| compound | space group | method | result |
|---|---|---|---|
| La2Rh3PdSb4 | P-4m2 | r²SCAN | average Bader volume per La atom 22.7 Å^3; average Bader volume per Rh atom 21.1 Å^3; average Bader volume per Pd atom 20.4 Å^3; average Bader volume per Sb atom 22.8 Å^3 |
| BaCoPuS₃ | Cmcm | r²SCAN | average Bader volume per Ba atom 26.5 Å^3; average Bader volume per Co atom 13.4 Å^3; average Bader volume per Pu atom 19.8 Å^3; average Bader volume per S atom 27.8 Å^3 |